formula; space group; system; theory; result; lab value
In5 Ni1 Rh4; P4/mmm; Pb incorporated on the In sublattice (Pb_In) (site 1 of 3), 1/20 substitution; PET-MAD-S 1.6 (machine-learned potential); ΔE_sub 1.33 eV; -
WGe2; I4/mmm; -; revTPSS; DOS within ~0.4 eV of EF 0.260 states/eV per atom; -
GeTe; P4/m; (100) surface, 11.1 Å film; HSE; computed band-gap energy 0.70 eV; bulk GeTe (R3m): optical gap 0.8 eV (crystalline, approximate absorption edge, probably Burstein-shifted above the true gap)
Br2 Pt1 Se2; -; neutral Br vacancy defect (Vac_Br) in a sheet, 20-atom host supercell, chemical potentials taken from the elemental phases; MACE-MPA-0+D3(BJ) (machine-learned potential); defect formation enthalpy ΔHf 1.39 eV; -